Calculated properties

Crystal	Case	Functional	Remark	Thermochemical threshold E_th(0 K) [eV]
gas-phase dissociative electron attachment e⁻ + BMe2(CH2SiMe3) → BMe2 + CH2SiMe3⁻	-	CCSD(T)//ωB97X-D3(BJ)	not checked against measurements	3.60
gas-phase dissociative electron attachment e⁻ + Mg(OH)(dmap) → Mg(dmap) + OH⁻	dmap: 1-dimethylamino-2-propoxo	B2GP-PLYP-D3(BJ)//ωB97X-D3(BJ)	not checked against measurements	3.18